Computed values

r2SCAN+rVV10 run on otherwise H-covered Si(111), loss peak (mostly the Si-H stretch of SiH bonded to three Si) in the infrared difference spectrum (after less before, reacting groups only, field normal to the surface, 20 cm-1 line width) of the step SiHCl3(g) → SiHCl2* + Cl* (at two neighbouring top atoms (bare Si and bare Si)), 1.2 nm² cell (remark: not checked against measurements; the product may have lower forms) finished: infrared intensity lost (per cell, as that of one line of the same height) = 28 km/mol
r2SCAN+rVV10 run on amorphous SiO2 with 4.1 OH per nm², loss peak (mostly the O-H stretch of OH bonded to Si) in the infrared difference spectrum (after less before, reacting groups only, field normal to the surface, 20 cm-1 line width) of the step O-H* + O-Ru(C5H5)* → (O)2Ru* + CpH (earlier: RuCp2 binds at O-H and loses Cp as CpH), 1.5 nm² cell (remark: not checked against measurements; one small patch, and a learned potential made the glass; the product may have lower forms) finished: infrared intensity lost (per cell, as that of one line of the same height) = 31 km/mol
r2SCAN+rVV10 run on OH-terminated α-Al2O3(0001) with 15.3 bridging OH nm⁻², loss peak (mostly the O-H stretch of weakly hydrogen-bonded OH bonded to two Al; the higher in wavenumber of 2 such) in the infrared difference spectrum (after less before, reacting groups only, field normal to the surface, 20 cm-1 line width) of the step O-H* + O-SiMe2(NMe2)* → (O)2SiMe2* + HNMe2 (earlier: SiMe2(NMe2)2 binds at O-H and loses NMe2 as HNMe2), A_cell = 1.4 nm² (remark: not checked against measurements; the product may have lower forms) finished: infrared intensity lost (per cell, as that of one line of the same height) = 37 km/mol